With DFT (LDA), we obtain for a two-dimensional structure of GeSe (uniaxially strained by +1.5% along a shortest lattice vector) an ionization potential (IP) of 4.53 eV. With PBEsol+D3(BJ), we obtain for a two-dimensional structure of Bi₂Se₃ an ionization potential (IP) of 5.89 eV. Calculations on a two-dimensional structure of GeSSe with HSE03 (remark: doubtful: the step to a band edge, which was taken from another method's bands, may not hold here) yield an ionization potential (IP) of 6.23 eV. With BLYP, we obtain for a sheet of In2SeS (remark: doubtful) an ionization potential (IP) of 5.97 eV. With DFT (LDA), we obtain for a two-dimensional structure of MgGeBr₅Cl an ionization potential (IP) of 7.48 eV. Calculations on a two-dimensional structure of BiSnSbSe₄ with hybrid DFT (HSE06) (remark: doubtful) yield an ionization potential (IP) of 5.75 eV. With MS2, we obtain for a two-dimensional structure of GeSb₂Se₄ (remark: doubtful) an ionization potential (IP) of 4.91 eV. With PBE0@PBE, we obtain for a two-dimensional structure of BN an ionization potential (IP) of 7.02 eV. Calculations on a two-dimensional structure of As₂Se₃ (at the lattice parameters of As₂S₃) with DFT-PBEsol yield an ionization potential (IP) of 4.94 eV. Calculations on a two-dimensional structure of ordered Zr₀.₅Hf₀.₅PCl with MS2 (remark: doubtful) yield an ionization potential (IP) of 6.93 eV. With hybrid DFT (HSE06), we obtain for a two-dimensional structure of MoTe₂ (biaxially strained in plane by -1%) an ionization potential (IP) of 5.18 eV. Calculations on a two-dimensional structure of CrBr₃ (biaxially strained in plane by +0.5%) with r2SCAN+rVV10 yield an ionization potential (IP) of 7.04 eV. Calculations on a two-dimensional structure of ordered MoS₁.₅Se₀.₅ (biaxially strained in plane by +2%) with hybrid DFT (HSE06) (remark: doubtful) yield an ionization potential (IP) of 6.31 eV. Calculations on a two-dimensional structure of ordered Hf₀.₅Ti₀.₅SSe (uniaxially strained by +0.8% along a shortest lattice vector) with DFT (r2SCAN) yield an ionization potential (IP) of 5.85 eV. Calculations on a two-dimensional structure of ordered Sn₀.₅Si₀.₅SSe (biaxially strained in plane by +1.5%) with HSE06@PBE (remark: doubtful) yield an ionization potential (IP) of 6.71 eV. With PBE+D3(BJ), we obtain for a two-dimensional structure of ordered In₀.₅Ga₀.₅Te (remark: doubtful) an ionization potential (IP) of 5.35 eV. Calculations on a two-dimensional structure of ordered In₀.₅Ga₀.₅Se₀.₂₅S₀.₂₅Te₀.₅ with PBEsol+D3(BJ) (remark: doubtful) yield an ionization potential (IP) of 5.45 eV. Calculations on a two-dimensional structure of BiSbTe₃ with HSE06@PBE yield an ionization potential (IP) of 5.45 eV. Calculations on a sheet of SnBrI with HSEsol (remark: doubtful) yield an ionization potential (IP) of 6.54 eV. With DFT-PBEsol, we obtain for a sheet of HfS2 an ionization potential (IP) of 6.31 eV. With PBE+D3(BJ), we obtain for a two-dimensional structure of BiSbCl₆ an ionization potential (IP) of 7.21 eV. With PBE+D3(BJ), we obtain for a two-dimensional structure of GaTe an ionization potential (IP) of 5.30 eV. Calculations on a two-dimensional structure of ordered Sb₂S₁.₅Se₁.₅ with hybrid DFT (HSE06) yield an ionization potential (IP) of 5.93 eV. With SCAN, we obtain for a two-dimensional structure of PtZrS₄ (uniaxially strained by +1.6% along a shortest lattice vector) an ionization potential (IP) of 6.38 eV.